First-principles data

Task: estimate the DFT (PBEsol) result for a (010) slab of strontium palladium oxide Sr<sub>2</sub>PdO<sub>4</sub> (Pbam) (14.6 Å slab).
Answer: valence band maximum below the vacuum level 3.77 eV

Q: What does PBEsol+D3(BJ) give for the (100) surface of Al6P5Sb (C2) (17.7 Å film)?
A: The valence band maximum below the vacuum level is 5.30 eV.

Task: estimate the HSE06 hybrid DFT result for a (100)-oriented Hg<sub>4</sub>CdSSe<sub>4</sub> surface (Imm2) (8.6 Å slab).
Answer: valence band maximum below the vacuum level 5.93 eV

Q: What does HSE06 hybrid DFT give for a (010)-oriented Cd<sub>3</sub>SSe<sub>2</sub> surface (Cc) (12.7 Å slab)?
A: The valence band maximum below the vacuum level is 6.31 eV.